Formula & Space group & Method & Volume [Å³ per atom] \\
\hline
SnSSe & P63mc & r2SCAN+D3(BJ) & 24.5 \\
Br1 Cl5 Rb2 Te1 & I4mm, No. 107 & MACE-MPA-0 (machine-learned potential) & 34.2 \\